[r2SCAN] YRh2B2C (I4/mmm), (100) surface, 5.6 Å film: E_vac − E_F = 4.23 eV
[PBEsol] CaKSbI₆ (P312): formation energy = -1.21 eV atom⁻¹
[r2SCAN] WV(101) slab (P4/nmm), d_slab = 8.2 Å: mean nearest-neighbour (NN) spacing = 2.563 Å, distance between the top and bottom atomic planes of the slab = 6.965 Å, smallest interatomic separation = 2.439 Å
[PBEsol] Zn₂BaSb₂ (P-3m1): volume = 28.1 Å^3/atom
[optPBE-vdW] HfSb₂(101) slab (I4/mcm), d_slab = 4.5 Å: computed energy gap = 0.00 eV
[r2SCAN+D3(BJ)] Ga₂Se₃ (C2/m), neutral selenium vacancy defect (site 1 of 3), supercell size: 30 atoms, chemical potential limit: Ga-rich: E_f = 1.48 eV
[r2SCAN+rVV10+SOC] Zr₅Mg₄ (I4/mmm), neutral zirconium vacancy defect (next to 6 Mg and 6 Zr), supercell of 27 atoms (remark: doubtful: the average over energy may be far from the value at the Fermi level itself, and can even change the other way): average DOS within approximately ±0.4 eV of the Fermi level = 0.960 states/eV per atom
[LDA] CoNb₂, thin (101)-oriented layer, t ≈ 10 Å, outermost Co atoms replaced with Ni: average DOS within approximately ±0.2 eV of the Fermi level = 1.210 states/eV per atom
[HSE06] LaCaS₂(110) slab (P4/mmm), d_slab = 17.2 Å: average DOS within approximately ±0.2 eV of the Fermi level = 0.247 states/eV per atom
[vdW-DF-cx] MoCs₂OF₅, thin (100)-oriented layer, film thickness ~10 Å, {110}-oriented with respect to the parent cubic axes, Cl in place of the outermost F: electron affinity χ = 4.24 eV
[HSE06] hexagonal ZrO (P-62m), zirconium-site platinum (3-fold site), 11.1% Pt-doped: average DOS within approximately ±0.4 eV of the Fermi level = 0.110 states/eV per atom
[r2SCAN] Cu₂SrO₃ (Cmmm), copper-site antimony, sublattice concentration 1/12: average DOS within approximately ±0.4 eV of the Fermi level = 0.286 states/eV per atom